Calculated properties

At the AM05+SOC level, ordered Sn$_{0.5}$Si$_{0.3}$Ge$_{0.2}$ (R3m) (remark: doubtful: it includes the strain energy of another functional's geometry) shows a mixing energy relative to SnGe and SnSi in the R3m structure of 10.29 meV/atom.